Computed values

At the r²SCAN+rVV10 level, Rb2Ce2ScS6 (C2/m) shows a ⟨q_Bader⟩(Rb) of 0.82 e, a ⟨q_Bader⟩(Ce) of 1.95 e, a ⟨q_Bader⟩(Sc) of 1.89 e and a ⟨q_Bader⟩(S) of -1.24 e.
At the DFT (r2SCAN) level, C40 vanadium digermanide shows a formation enthalpy of -0.1 eV/atom.
At the r²SCAN+rVV10 level, monoclinic K3Ba2US6 (No. 12) shows an elastic stiffness C46 of 4.3 GPa.
At the DFT (r2SCAN) level, NiPd2Au (R-3m) shows a worst-axis resistivity scaling figure of merit ρ_0 × λ of 15.6 ×10⁻¹⁶ Ω m² and a charge-current spin polarization P_j of 23 %.